Simulation summary

r²SCAN run on Fe4 Pt5 Zn1 [P4/mmm] finished: Im ε_inter at ħω = 0.5 eV = 17, Im ε_inter at ħω = 0.75 eV = 16, Im ε_inter at ħω = 1 eV = 20, Im ε_inter at ħω = 1.25 eV = 20, Im ε_inter at ħω = 1.5 eV = 22, Im ε_inter at ħω = 2 eV = 26